Relaxed structures from a DFT study of Zn on Si's site near the interface of amorphous SiO2 on amorphous InGaZnO4

They can include metastable forms and reference structures, such as a clean host or a free molecule. Learned potentials proposed many of the starting structures, and made any amorphous part.

A periodic cell (Ga20In20O150Si34Zn21, charge +4), relaxed in r2SCAN:
245
Lattice="11 0 0 0 11 0 0 0 26.3236" pbc="T T T"
O 6.891 4.507 0.018
Si 9.287 10.068 0.11
O 7.601 9.942 0.17
O 4.687 10.222 0.207
O 6.709 1.863 0.416
O 1.558 7.433 0.529
O 9.711 0.53 0.559
O 4.644 3.735 0.593
Zn 0.46 5.762 0.565
Ga 6.262 0.128 0.726
Zn 8.803 2.142 0.653
O 2.166 2.469 0.745
O 2.011 10.352 0.825
In 5.412 5.773 0.916
O 9.547 5.973 1.01
O 6.629 7.46 1.18
O 9.99 9.016 1.163
Ga 0.947 8.745 1.846
In 8.623 7.544 1.887
Zn 3.026 3.851 1.958
In 1.877 0.984 2.192
O 9.047 3.205 2.239
O 1.079 4.715 2.19
O 6.078 10.795 2.513
Zn 4.612 9.389 2.584
O 4.323 5.409 2.688
O 2.761 8.456 2.823
Ga 10.71 3.616 2.879
O 0.005 7.491 3.071
O 6.03 2.86 3.191
O 0.743 10.232 3.17
O 0.455 2.014 3.347
O 3.514 10.934 3.298
O 3.162 2.541 3.46
Zn 7.869 2.487 3.548
Zn 3.709 6.995 3.724
O 8.19 8.554 3.675
Ga 5.574 4.532 3.789
Zn 0.857 5.918 3.836
O 7.039 5.656 3.944
Zn 7.409 10.282 3.863
In 5.033 1.212 3.977
Ga 2.281 9.823 4.133
O 8.562 0.813 4.292
O 5.181 8.239 4.25
O 10.391 4.546 4.513
In 10.676 0.601 4.67
In 10.007 8.192 4.76
O 2.435 6.173 4.938
Zn 6.866 7.43 4.876
Ga 2.595 2.225 5.186
O 6.165 10.876 5.278
O 1.784 0.577 5.42
In 8.432 4.963 5.391
O 4.796 4.602 5.457
O 7.342 3.154 5.59
O 2.723 9.025 5.709
O 10.606 9.842 5.783
O 4.307 1.901 5.93
O 8.603 7.001 5.857
Zn 5.005 9.314 5.948
O 0.2 7.036 6.125
O 10.147 1.872 6.34
O 1.908 3.569 6.311
Zn 10.91 3.687 6.309
Ga 3.191 5.002 6.283
In 7.949 1.242 6.388
Ga 1.929 7.525 6.463
Ga 5.662 3.512 6.73
O 6.239 7.945 6.908
In 2.055 10.509 7.249
O 9.486 4.796 7.294
O 3.051 6.42 7.434
Ga 10.042 6.648 7.541
O 8.199 10.519 7.511
O 6.192 1.837 7.636
O 6.631 4.915 7.649
Zn 10.068 9.825 7.633
O 4.317 10.154 7.572
Ga 4.564 0.978 7.661
O 4.053 3.931 7.911
Ga 7.531 8.839 7.875
O 2.806 1.267 8.248
O 1.589 8.664 8.179
Zn 10.416 1.687 8.334
Zn 5.651 6.595 8.324
O 9.231 8.14 8.322
Ga 2.439 3.057 8.437
O 0.345 0.013 8.476
O 8.554 2.226 8.495
Ga 8.004 4.04 8.582
O 0.599 3.256 8.777
O 0.388 6.173 8.805
Ga 6.881 1.451 9.435
In 2.304 6.993 9.375
O 4.378 7.638 9.462
O 6.873 9.085 9.597
O 5.107 0.7 9.723
Ga 10.796 4.682 9.666
Zn 4.893 4.138 9.842
In 4.798 9.608 9.777
O 6.679 3.285 9.927
O 8.957 4.924 9.921
Zn 0.959 9.674 9.947
O 3.181 3.082 10.242
O 6.226 6.043 10.384
O 3.433 5.615 10.588
O 2.856 10.156 10.734
In 8.468 9.504 10.838
O 10.368 10.367 10.838
O 7.763 0.703 10.922
In 3.19 1.162 10.936
Ga 7.902 5.898 11.145
O 1.387 8.062 11.06
Ga 4.765 6.741 11.319
O 0.507 4.984 11.353
O 9.812 2.581 11.46
Zn 2.357 4.285 11.509
O 8.907 7.375 11.597
Ga 10.617 0.938 11.825
In 7.747 2.764 11.799
O 1.311 1.635 11.928
O 4.765 8.535 11.998
O 5.658 2.606 12.303
In 0.207 6.929 12.343
O 7.631 4.738 12.554
Zn 10.552 3.901 12.677
In 2.686 9.009 12.714
O 7.585 9.495 12.786
O 3.615 1.125 13.056
O 4.617 5.766 13.064
O 9.855 0.091 13.363
Zn 7.878 0.257 13.406
O 2.491 4.218 13.427
O 2.225 6.917 13.356
O 5.936 0.168 13.534
Si 5.116 1.599 13.481
Zn 8.5 7.901 13.535
Ga 5.722 9.215 13.498
O 10.222 5.584 13.632
O 10.38 8.432 13.569
O 1.295 10.234 13.715
O 7.957 2.045 13.867
In 6.052 4.303 13.913
Si 3.156 5.667 13.874
In 1.931 2.105 13.974
O 10.925 2.738 14.089
Si 10.771 9.905 14.114
O 6.619 7.795 14.339
O 4.072 9.29 14.471
O 5.126 2.606 14.73
Zn 9.345 2.537 15.163
Si 9.665 5.527 15.163
O 8.7 4.235 15.304
O 8.649 6.818 15.379
O 3.458 5.676 15.457
O 6.366 5.399 15.567
Si 6.994 6.854 15.631
O 10.258 9.911 15.652
O 2.196 2.133 15.963
Si 4.061 9.761 16.058
O 10.915 5.568 16.154
O 5.418 10.624 16.231
O 9.976 1.381 16.383
O 2.75 10.618 16.42
O 7.92 10.747 16.622
Si 9.533 10.875 16.742
O 4.457 3.792 17.045
Si 3.583 5.137 16.994
O 6.589 7.537 17.018
Si 2.49 1.067 17.131
O 4.158 8.527 17.078
Si 6.503 0.204 17.283
O 6.33 1.816 17.368
O 2.074 4.92 17.552
Si 0.538 5.433 17.639
Si 5.003 2.575 17.94
O 4.414 6.162 17.937
Si 5.194 7.566 17.872
O 3.812 1.473 17.978
O 1.286 0.986 18.186
O 10.053 10.577 18.236
O 0.517 6.916 18.292
O 10.602 4.423 18.493
O 6.323 10.594 18.769
Si 10.976 0.646 19.053
O 10.064 1.965 19.301
O 5.673 8.107 19.32
O 5.37 3.111 19.42
O 2.55 8.015 19.648
Si 1.083 7.319 19.745
Si 10.349 3.481 19.785
Si 5.765 9.624 19.93
O 0.438 0.008 20.447
O 3.123 4.061 20.397
O 4.233 9.927 20.371
O 0.106 8.374 20.49
O 1.225 5.965 20.61
O 0.673 3.417 20.7
Si 4.695 3.859 20.671
O 9.124 4.039 20.712
O 5.304 5.346 20.893
Si 3.276 8.742 20.914
Si 1.755 4.528 21.099
Si 0.593 9.677 21.338
O 6.634 9.76 21.281
O 4.046 7.605 21.782
O 2.125 9.439 21.806
O 4.914 2.997 22.023
Si 5.026 6.37 22.11
Si 8.805 3.915 22.291
O 7.502 3.01 22.549
O 6.476 6.954 22.485
O 1.938 4.639 22.698
O 10.74 9.877 22.671
Si 6.662 10.353 22.802
O 5.998 0.821 22.892
O 8.903 8.017 22.888
Si 6.06 2.418 22.996
O 10.126 3.347 23.037
O 8.543 5.365 23.058
O 8.239 10.571 23.144
Si 7.866 6.848 23.247
O 4.389 5.514 23.366
Si 9.392 9.482 23.41
Si 2.938 4.987 23.9
O 5.981 9.376 23.885
O 5.747 2.874 24.529
Si 10.574 3.36 24.588
O 0.742 2.284 24.848
O 2.982 3.626 24.804
O 2.352 6.255 24.753
O 7.597 6.9 24.867
O 9.71 9.487 24.993
O 2.826 9.022 25.094
O 2.99 0.85 25.184
O 10.886 4.869 25.179
Si 2.256 2.308 25.444
O 9.158 3.109 25.393
In 8.704 5.225 25.617
In 6.173 8.397 25.635
Si 2.753 7.504 25.703
Si 3.112 10.397 25.933
Si 5.938 3.184 26.094
O 4.312 7.23 26.183

A periodic cell (Ga20In20O150Si34Zn21), relaxed in r2SCAN:
245
Lattice="11 0 0 0 11 0 0 0 26.3236" pbc="T T T"
Si 9.315 10.068 0.109
O 4.727 10.269 0.116
O 7.622 9.959 0.174
O 9.759 0.541 0.439
O 6.717 1.882 0.377
O 1.562 7.457 0.509
Zn 8.832 2.135 0.62
O 4.645 3.751 0.566
Zn 0.474 5.769 0.582
Ga 6.278 0.15 0.713
O 2.167 2.494 0.724
O 2.058 10.407 0.798
In 5.424 5.788 0.937
O 9.572 6.003 1.01
O 6.68 7.447 1.157
O 10.009 9.03 1.175
In 8.67 7.552 1.926
Ga 0.934 8.727 1.881
Zn 3.01 3.877 1.971
In 1.889 1.004 2.185
O 9.046 3.237 2.179
O 1.083 4.733 2.196
O 6.079 10.808 2.481
Zn 4.63 9.392 2.641
O 4.309 5.413 2.674
O 2.715 8.463 2.802
Ga 10.693 3.625 2.852
O 6.016 2.869 3.142
O 10.968 7.48 3.08
O 0.734 10.247 3.14
O 0.449 2.024 3.312
O 3.522 10.938 3.275
O 3.148 2.533 3.422
Zn 7.871 2.511 3.495
Zn 3.68 7.011 3.725
O 8.193 8.566 3.679
Ga 5.574 4.531 3.776
Zn 7.419 10.303 3.845
O 7.029 5.664 3.897
Zn 0.819 5.915 3.907
In 5.035 1.228 3.969
Ga 2.27 9.854 4.122
O 8.583 0.833 4.229
O 5.154 8.245 4.197
O 10.361 4.548 4.479
In 10.669 0.612 4.65
Zn 6.849 7.443 4.846
In 10 8.2 4.793
O 2.44 6.167 4.937
Ga 2.563 2.229 5.161
O 6.17 10.911 5.245
O 1.778 0.563 5.373
O 4.777 4.604 5.432
In 8.412 4.974 5.362
O 7.329 3.168 5.537
O 2.705 9.028 5.665
O 10.593 9.859 5.79
O 4.276 1.922 5.883
O 8.626 6.987 5.858
Zn 5.02 9.359 5.91
O 0.242 7.007 6.092
O 1.848 3.606 6.187
In 7.959 1.238 6.326
O 10.157 1.855 6.315
Zn 10.877 3.667 6.299
Ga 3.16 4.971 6.279
Ga 1.966 7.538 6.473
Ga 5.633 3.503 6.698
O 6.208 7.969 6.856
In 2.006 10.495 7.242
O 9.466 4.786 7.261
O 3.214 6.456 7.396
O 6.155 1.83 7.529
Ga 10.034 6.639 7.485
O 4.248 10.142 7.544
O 8.151 10.504 7.487
Ga 4.514 0.962 7.629
O 6.549 4.925 7.623
Zn 10.039 9.836 7.657
O 3.981 3.932 7.886
Ga 7.507 8.796 7.874
Zn 5.302 6.627 8.028
O 2.752 1.297 8.132
O 1.601 8.61 8.096
Zn 10.405 1.684 8.349
O 9.228 8.127 8.284
O 8.52 2.249 8.39
Ga 7.953 4.061 8.546
O 0.328 10.986 8.503
Ga 2.442 3.032 8.558
O 0.403 6.15 8.744
O 0.595 3.265 8.791
Ga 6.875 1.442 9.27
In 2.26 7.056 9.393
O 4.376 7.638 9.489
O 5.093 0.698 9.586
O 6.878 9.049 9.597
Ga 10.768 4.705 9.657
In 4.8 9.614 9.768
O 6.641 3.259 9.865
Zn 4.9 4.241 9.863
O 8.921 4.953 9.858
Zn 0.991 9.865 10.11
O 3.23 3.092 10.293
O 3.325 5.647 10.573
O 6.153 5.888 10.556
O 7.723 0.658 10.714
In 8.468 9.595 10.824
O 2.903 10.248 10.783
O 10.362 10.454 10.988
In 3.45 1.224 11.137
O 1.359 8.115 11.075
Ga 7.871 5.811 11.188
Ga 4.713 6.754 11.344
O 9.685 2.505 11.416
O 0.39 4.975 11.379
Zn 2.258 4.301 11.511
O 8.886 7.294 11.616
In 7.56 2.565 11.719
O 1.415 1.647 11.913
Ga 10.675 1.029 12.011
O 4.758 8.621 11.974
O 5.496 2.077 12.081
In 0.185 6.936 12.371
Zn 10.082 3.994 12.617
O 7.903 4.509 12.552
In 2.686 8.995 12.746
O 7.56 9.535 12.713
O 4.561 6.021 13.062
O 3.564 1.045 13.333
O 2.558 4.276 13.418
O 2.127 6.945 13.417
O 9.892 0.118 13.535
Zn 8.47 7.932 13.472
Ga 5.722 9.206 13.493
Zn 7.9 0.199 13.642
Si 5.118 1.491 13.557
O 10.327 8.431 13.613
O 10.186 5.615 13.709
O 5.946 0.087 13.795
O 7.98 2.093 13.839
O 10.911 2.701 13.784
O 1.304 10.147 13.776
Si 3.186 5.747 13.867
In 1.951 2.268 13.984
Si 10.783 9.876 14.19
O 6.704 7.879 14.378
In 6.904 3.872 14.522
O 4.075 9.205 14.523
O 5.305 2.607 14.674
Zn 9.574 2.373 15.05
Si 9.671 5.516 15.248
O 8.839 4.147 15.451
O 6.262 5.477 15.512
O 3.388 5.736 15.479
O 8.631 6.764 15.506
Si 6.978 6.876 15.638
O 10.297 9.873 15.751
O 2.043 2.155 15.989
Si 4.022 9.734 16.076
O 10.967 5.575 16.185
O 5.386 10.567 16.332
O 2.732 10.633 16.401
O 9.957 1.392 16.514
O 7.92 10.755 16.624
Si 9.55 10.874 16.791
O 4.446 3.787 16.996
Si 3.598 5.154 16.97
O 6.548 7.582 17.015
Si 2.426 1.08 17.102
O 4.076 8.521 17.14
Si 6.502 0.192 17.298
O 6.297 1.808 17.347
O 2.113 4.928 17.614
Si 0.577 5.425 17.662
Si 4.95 2.564 17.901
Si 5.166 7.577 17.872
O 3.758 1.481 17.962
O 4.443 6.145 17.95
O 1.273 0.914 18.216
O 0.52 6.912 18.319
O 10.003 10.539 18.312
O 10.638 4.41 18.512
O 6.365 10.626 18.813
Si 10.96 0.613 19.079
O 5.666 8.123 19.324
O 10.072 1.942 19.368
O 5.349 3.108 19.379
O 2.557 8.035 19.652
Si 10.371 3.461 19.792
Si 1.1 7.323 19.758
Si 5.786 9.633 19.941
O 3.136 4.045 20.426
O 4.255 9.942 20.396
O 0.123 8.358 20.529
O 0.424 10.991 20.49
O 1.262 5.97 20.618
O 0.691 3.42 20.718
Si 4.713 3.842 20.652
O 9.141 4.045 20.701
O 5.32 5.33 20.875
Si 3.296 8.751 20.915
Si 1.769 4.529 21.112
O 6.66 9.756 21.288
Si 0.609 9.668 21.37
O 4.058 7.593 21.764
O 2.15 9.436 21.82
O 4.961 2.969 21.991
Si 5.041 6.359 22.09
Si 8.83 3.92 22.282
O 7.536 2.997 22.535
O 6.489 6.942 22.456
O 1.94 4.664 22.706
O 10.785 9.833 22.726
Si 6.704 10.339 22.814
O 6.04 0.811 22.911
O 8.904 8.012 22.853
Si 6.095 2.412 22.993
O 10.159 3.378 23.02
O 8.551 5.373 23.011
O 8.285 10.569 23.132
Si 7.874 6.843 23.234
O 4.404 5.502 23.34
Si 9.408 9.455 23.425
Si 2.947 5.013 23.902
O 6.032 9.347 23.877
O 5.76 2.901 24.505
Si 10.576 3.402 24.589
O 2.393 6.305 24.728
O 0.745 2.313 24.826
O 2.987 3.651 24.792
O 7.609 6.89 24.845
O 9.69 9.398 25.006
O 2.998 0.886 25.136
O 2.843 9.052 25.079
O 10.918 4.895 25.179
O 9.142 3.141 25.343
Si 2.254 2.334 25.432
In 8.723 5.235 25.658
Si 2.77 7.541 25.708
In 6.211 8.417 25.654
Si 3.14 10.439 25.908
Si 5.942 3.207 26.081
O 4.325 7.259 26.196
O 6.886 4.533 26.319

A periodic cell (Ga20In20O150Si34Zn21, charge -1, net moment 1 μB), relaxed in r2SCAN:
245
Lattice="11 0 0 0 11 0 0 0 26.3236" pbc="T T T"
Si 9.319 10.053 0.102
O 4.745 10.271 0.078
O 7.626 9.95 0.162
O 9.763 0.531 0.409
O 6.725 1.874 0.365
O 1.558 7.455 0.502
Zn 8.84 2.124 0.621
O 4.65 3.743 0.555
Zn 0.475 5.762 0.592
Ga 6.285 0.144 0.709
O 2.176 2.494 0.716
O 2.08 10.42 0.785
In 5.424 5.779 0.94
O 9.571 6.002 1.001
O 6.684 7.435 1.147
O 10.007 9.021 1.173
In 8.67 7.541 1.934
Ga 0.93 8.704 1.898
Zn 2.999 3.873 1.981
In 1.894 0.998 2.182
O 9.033 3.229 2.174
O 1.074 4.724 2.198
O 6.081 10.792 2.471
O 4.301 5.397 2.667
Zn 4.637 9.379 2.663
O 2.71 8.45 2.799
Ga 10.682 3.612 2.852
O 6.007 2.853 3.125
O 10.956 7.462 3.08
O 0.738 10.236 3.123
O 0.426 2 3.282
O 3.526 10.925 3.264
O 3.132 2.517 3.418
Zn 7.866 2.502 3.502
Zn 3.672 6.998 3.726
O 8.192 8.566 3.671
Ga 5.571 4.514 3.772
O 7.025 5.647 3.877
Zn 0.797 5.898 3.94
Zn 7.412 10.296 3.858
In 5.032 1.216 3.97
Ga 2.267 9.854 4.124
O 8.58 0.822 4.23
O 5.154 8.218 4.19
O 10.346 4.53 4.473
In 10.667 0.6 4.649
Zn 6.845 7.429 4.847
In 9.989 8.191 4.8
O 2.44 6.152 4.933
Ga 2.564 2.219 5.169
O 6.145 10.889 5.235
O 1.784 0.547 5.353
O 4.774 4.592 5.423
In 8.397 4.963 5.367
O 7.325 3.151 5.514
O 2.721 9.009 5.65
O 8.608 6.978 5.831
O 10.646 9.836 5.778
O 4.279 1.92 5.874
Zn 5.007 9.342 5.92
O 0.241 6.973 6.072
O 1.836 3.609 6.155
In 7.973 1.242 6.341
O 10.165 1.841 6.309
Zn 10.873 3.655 6.313
Ga 3.161 4.957 6.287
Ga 1.967 7.522 6.464
Ga 5.622 3.494 6.701
O 6.202 7.959 6.856
O 9.467 4.781 7.247
In 1.999 10.476 7.239
O 3.224 6.449 7.391
O 8.189 10.459 7.402
O 6.15 1.819 7.52
Ga 10.055 6.613 7.491
O 4.23 10.14 7.545
Ga 4.5 0.958 7.635
O 6.559 4.916 7.596
Zn 10.064 9.8 7.651
O 3.968 3.919 7.875
Ga 7.515 8.785 7.862
Zn 5.301 6.631 8.048
O 2.727 1.307 8.078
O 1.584 8.579 8.06
O 9.232 8.097 8.257
Zn 10.401 1.663 8.356
O 8.513 2.254 8.374
O 0.331 10.966 8.5
Ga 2.435 3.021 8.578
Ga 7.946 4.059 8.552
O 0.421 6.121 8.737
O 0.584 3.255 8.791
Ga 6.836 1.471 9.282
In 2.261 7.061 9.397
O 4.366 7.661 9.488
O 5.058 0.722 9.575
O 6.88 9.083 9.571
Ga 10.772 4.695 9.681
O 8.926 4.955 9.847
In 4.799 9.634 9.788
O 6.629 3.28 9.869
Zn 4.884 4.245 9.902
Zn 0.992 9.889 10.149
O 3.215 3.088 10.297
O 6.162 5.922 10.528
O 3.344 5.644 10.567
O 7.716 0.691 10.675
In 8.434 9.666 10.837
O 2.902 10.262 10.793
O 10.35 10.475 10.991
O 1.365 8.117 11.066
In 3.439 1.236 11.193
Ga 7.876 5.819 11.184
Ga 4.722 6.774 11.339
O 0.386 4.989 11.394
O 9.698 2.521 11.485
Zn 2.249 4.313 11.518
O 8.899 7.295 11.599
In 7.546 2.536 11.752
O 1.405 1.662 11.942
Ga 10.682 1.023 12.017
O 4.773 8.642 11.973
O 5.464 2.082 12.089
In 0.167 6.956 12.367
O 7.88 4.515 12.534
Zn 10.043 4.028 12.659
O 7.564 9.575 12.713
In 2.701 8.99 12.758
O 4.569 6.042 13.055
O 3.55 1.058 13.369
O 2.578 4.287 13.417
O 2.127 6.948 13.412
Zn 8.47 7.963 13.44
Ga 5.746 9.25 13.493
O 9.938 0.163 13.571
Si 5.11 1.503 13.582
O 10.325 8.461 13.599
Zn 7.918 0.21 13.732
O 10.14 5.668 13.721
O 5.928 0.107 13.827
O 1.328 10.133 13.791
O 7.963 2.126 13.854
O 10.923 2.824 13.87
Si 3.196 5.758 13.86
In 1.945 2.292 13.998
Si 10.802 9.891 14.198
O 6.721 7.906 14.382
In 6.884 3.895 14.516
O 4.083 9.193 14.53
O 5.283 2.638 14.684
Zn 9.533 2.404 15.082
Si 9.651 5.547 15.264
O 8.811 4.186 15.475
O 6.261 5.511 15.512
O 3.396 5.744 15.476
O 8.635 6.797 15.573
Si 6.983 6.907 15.642
O 10.309 9.864 15.758
O 2.05 2.178 16.006
Si 4.019 9.735 16.074
O 10.971 5.58 16.18
O 2.737 10.648 16.4
O 5.386 10.551 16.36
O 9.985 1.398 16.519
O 7.931 10.755 16.611
Si 9.568 10.891 16.779
O 4.46 3.797 17.006
Si 3.607 5.159 16.963
O 6.53 7.613 17.017
Si 2.432 1.093 17.102
O 4.047 8.525 17.148
Si 6.517 0.188 17.293
O 6.307 1.804 17.348
O 2.121 4.932 17.61
Si 0.585 5.428 17.649
Si 4.963 2.562 17.894
Si 5.151 7.59 17.867
O 3.767 1.487 17.968
O 4.44 6.151 17.954
O 1.292 0.916 18.234
O 0.533 6.915 18.315
O 10.007 10.542 18.307
O 10.648 4.42 18.513
O 6.393 10.629 18.818
Si 10.963 0.615 19.069
O 5.65 8.13 19.326
O 10.079 1.946 19.373
O 5.366 3.104 19.377
O 2.568 8.053 19.648
Si 1.117 7.328 19.748
Si 10.377 3.465 19.785
Si 5.796 9.639 19.936
O 3.142 4.023 20.424
O 4.27 9.96 20.406
O 0.136 8.352 20.53
O 0.413 10.991 20.489
Si 4.721 3.835 20.643
O 1.295 5.976 20.609
O 0.691 3.429 20.721
O 9.147 4.049 20.698
O 5.312 5.331 20.869
Si 3.307 8.765 20.911
Si 1.781 4.529 21.104
O 6.673 9.75 21.284
Si 0.614 9.669 21.364
O 4.061 7.601 21.763
O 2.157 9.449 21.814
O 4.975 2.967 21.986
Si 5.041 6.363 22.081
Si 8.837 3.916 22.277
O 6.496 6.937 22.439
O 7.549 2.984 22.528
O 1.949 4.668 22.699
O 10.792 9.822 22.724
O 8.91 8.002 22.843
Si 6.713 10.33 22.81
O 6.05 0.804 22.911
Si 6.106 2.405 22.988
O 10.166 3.378 23.019
O 8.55 5.365 23.009
O 8.294 10.559 23.133
Si 7.874 6.837 23.227
O 4.409 5.508 23.336
Si 9.415 9.442 23.421
Si 2.953 5.019 23.897
O 6.041 9.332 23.866
O 5.771 2.9 24.497
Si 10.583 3.402 24.588
O 2.396 6.31 24.72
O 0.755 2.315 24.819
O 2.994 3.656 24.784
O 7.606 6.885 24.835
O 9.694 9.373 25.001
O 3.01 0.892 25.118
O 2.848 9.052 25.073
O 10.923 4.895 25.176
O 9.151 3.136 25.343
Si 2.264 2.337 25.426
In 8.724 5.232 25.653
Si 2.77 7.543 25.707
In 6.207 8.414 25.654
Si 3.153 10.445 25.894
Si 5.95 3.201 26.076
O 4.323 7.255 26.197
O 6.89 4.529 26.313

A periodic cell (Ga20In20O150Si34Zn21, charge -1, net moment 1 μB), relaxed in r2SCAN:
245
Lattice="11 0 0 0 11 0 0 0 26.3236" pbc="T T T"
O 6.901 4.534 0.005
Si 9.316 10.052 0.124
O 4.759 10.28 0.058
O 7.626 9.957 0.184
O 9.772 0.53 0.413
O 6.737 1.879 0.375
O 1.548 7.463 0.504
Zn 8.853 2.128 0.623
O 4.657 3.743 0.551
Zn 0.47 5.762 0.616
Ga 6.286 0.153 0.718
O 2.178 2.51 0.717
O 2.096 10.443 0.782
In 5.418 5.783 0.935
O 9.564 6.005 1.006
O 6.676 7.44 1.149
O 9.999 9.022 1.201
In 8.658 7.536 1.948
Ga 0.914 8.685 1.921
Zn 2.991 3.88 1.992
In 1.892 1 2.179
O 9.043 3.211 2.191
O 1.066 4.721 2.219
O 6.075 10.792 2.476
O 4.303 5.387 2.665
Zn 4.633 9.374 2.665
O 2.699 8.445 2.796
Ga 10.687 3.599 2.877
O 6.011 2.844 3.135
O 10.943 7.447 3.094
O 0.731 10.227 3.133
O 0.44 1.99 3.312
O 3.519 10.921 3.262
O 3.133 2.514 3.417
Zn 7.869 2.487 3.516
Zn 3.663 6.99 3.715
O 8.187 8.564 3.685
Ga 5.572 4.507 3.773
O 7.028 5.636 3.885
Zn 7.397 10.29 3.875
In 5.026 1.21 3.97
Zn 0.773 5.887 3.987
Ga 2.267 9.851 4.128
O 5.153 8.198 4.17
O 8.579 0.807 4.252
O 10.347 4.497 4.506
In 10.668 0.587 4.675
Zn 6.84 7.417 4.848
In 9.986 8.198 4.811
O 2.45 6.131 4.931
Ga 2.546 2.21 5.16
O 6.116 10.869 5.237
O 1.784 0.531 5.37
O 4.778 4.571 5.43
In 8.403 4.951 5.375
O 7.334 3.139 5.526
O 2.746 8.993 5.636
O 8.611 6.967 5.834
O 10.654 9.824 5.813
O 4.261 1.911 5.868
Zn 4.976 9.323 5.904
O 0.244 6.941 6.045
O 1.839 3.596 6.165
Ga 3.167 4.938 6.291
In 7.995 1.235 6.366
O 10.173 1.808 6.351
Zn 10.872 3.622 6.382
Ga 1.98 7.5 6.439
Ga 5.643 3.488 6.704
O 6.188 7.952 6.842
O 9.454 4.774 7.271
In 1.965 10.463 7.261
O 3.229 6.427 7.392
O 8.188 10.44 7.41
O 6.145 1.802 7.509
Ga 10.054 6.608 7.475
O 4.214 10.136 7.542
Ga 4.481 0.958 7.589
O 6.556 4.912 7.603
Zn 10.069 9.771 7.701
Ga 7.514 8.762 7.846
O 3.973 3.889 7.901
Zn 5.267 6.639 8.034
O 1.561 8.55 7.994
O 2.718 1.294 8.102
O 9.218 8.071 8.254
O 8.501 2.244 8.39
Zn 10.383 1.638 8.45
Ga 2.411 3.014 8.582
Ga 7.942 4.061 8.571
O 0.313 10.941 8.561
O 0.56 3.27 8.74
O 0.406 6.134 8.736
Ga 6.827 1.471 9.276
In 2.213 7.127 9.409
O 5.037 0.72 9.545
O 4.331 7.679 9.467
O 6.857 9.035 9.556
Ga 10.76 4.697 9.662
In 4.809 9.629 9.726
O 6.61 3.276 9.861
Zn 4.883 4.275 9.853
O 8.916 4.934 9.887
O 3.146 3.116 10.33
Zn 0.985 10.15 10.359
O 3.345 5.688 10.542
O 6.147 5.936 10.502
O 7.624 0.649 10.686
O 2.959 10.239 10.837
In 8.345 9.644 10.869
In 3.535 1.246 11.098
O 1.324 8.181 11.088
O 10.23 10.406 11.092
O 1.278 1.101 11.22
Ga 7.836 5.761 11.236
O 0.469 5.005 11.339
Ga 4.718 6.784 11.328
O 9.702 2.495 11.391
Zn 2.332 4.412 11.557
In 7.588 2.526 11.732
O 8.872 7.231 11.661
O 5.434 2.078 12.047
O 4.735 8.616 11.982
Ga 10.594 1.02 12.122
In 0.112 6.957 12.338
Zn 10.312 3.903 12.591
O 7.7 4.484 12.569
In 2.67 8.968 12.778
O 7.497 9.519 12.768
O 4.54 6.046 13.052
O 3.425 1.205 13.291
O 2.102 6.961 13.443
Si 5.041 1.516 13.529
O 2.544 4.33 13.479
Zn 8.433 7.922 13.482
Ga 5.7 9.194 13.504
O 9.831 0.063 13.628
O 0.201 2.392 13.555
O 10.26 5.51 13.674
O 10.305 8.383 13.666
O 5.793 0.088 13.754
Zn 7.813 0.155 13.8
O 7.984 2.055 13.82
O 1.272 10.128 13.759
Si 3.193 5.808 13.9
Si 10.767 9.832 14.229
In 2.107 2.437 14.315
O 6.643 7.822 14.399
In 6.935 3.804 14.525
O 4.05 9.196 14.56
O 5.24 2.616 14.66
Zn 9.698 2.288 14.888
Si 9.696 5.447 15.195
O 8.925 4.052 15.403
O 8.625 6.678 15.427
O 3.424 5.76 15.51
O 6.279 5.39 15.561
Si 6.976 6.802 15.623
O 10.343 9.806 15.808
Si 4.064 9.75 16.099
O 10.976 5.587 16.166
O 2.071 2.241 16.28
O 5.442 10.569 16.331
O 10.125 1.385 16.433
O 2.799 10.687 16.453
O 7.978 10.834 16.545
Si 9.627 10.924 16.755
Si 3.622 5.172 17.003
O 6.603 7.522 17.019
O 4.426 3.777 17.054
O 4.141 8.54 17.167
Si 6.569 0.217 17.269
Si 2.483 1.067 17.276
O 6.326 1.829 17.346
O 2.123 4.982 17.626
Si 0.582 5.471 17.644
Si 4.997 2.571 17.946
Si 5.229 7.574 17.877
O 4.474 6.156 17.98
O 3.839 1.456 18.105
O 0.54 6.962 18.302
O 9.983 10.582 18.309
O 1.352 0.809 18.394
O 10.643 4.475 18.516
O 6.472 10.626 18.783
Si 10.933 0.616 19.121
O 10.098 1.99 19.339
O 5.741 8.13 19.324
O 5.441 3.146 19.401
O 2.598 8.095 19.616
Si 1.156 7.354 19.729
Si 10.385 3.504 19.776
Si 5.867 9.65 19.913
O 4.333 9.978 20.35
O 3.165 3.981 20.417
O 0.181 8.355 20.546
O 0.25 0.005 20.583
O 1.372 5.99 20.561
O 0.702 3.46 20.706
Si 4.748 3.852 20.66
O 9.159 4.074 20.701
O 5.287 5.365 20.873
Si 3.339 8.818 20.871
Si 1.815 4.538 21.082
O 6.724 9.776 21.271
Si 0.621 9.677 21.393
O 4.071 7.654 21.75
O 2.198 9.549 21.748
O 5.008 2.988 22.003
Si 5.036 6.405 22.081
Si 8.857 3.934 22.281
O 6.501 6.956 22.43
O 7.58 2.99 22.532
O 1.972 4.695 22.677
O 10.872 9.735 22.804
Si 6.776 10.345 22.801
O 6.1 0.813 22.91
O 8.918 8 22.853
Si 6.139 2.414 22.996
O 10.189 3.405 23.021
O 8.549 5.375 23.017
O 8.364 10.568 23.108
Si 7.87 6.847 23.233
O 4.409 5.555 23.341
Si 9.448 9.425 23.444
Si 2.954 5.047 23.893
O 6.112 9.343 23.858
O 5.797 2.905 24.503
Si 10.594 3.414 24.594
O 2.385 6.334 24.713
O 0.767 2.328 24.819
O 2.997 3.683 24.779
O 7.592 6.886 24.839
O 9.677 9.353 25.03
O 3.026 0.916 25.115
O 2.847 9.068 25.074
O 10.93 4.905 25.189
O 9.16 3.142 25.343
Si 2.276 2.358 25.427
In 8.727 5.24 25.651
Si 2.761 7.559 25.71
In 6.209 8.429 25.657
Si 3.162 10.464 25.889
Si 5.964 3.206 26.084
O 4.315 7.266 26.199
